DFT-r2SCAN run on orthorhombic Er2YbS4 (Pnma, orthorhombic) finished: nearest neighbours (Er–S) = 2.68 Å, nearest neighbours (Yb–S) = 2.82 Å
r2SCAN+rVV10 run on triclinic C10H10Cl2N2OS (P-1, triclinic) finished: nearest neighbours (C–Cl) = 1.73 Å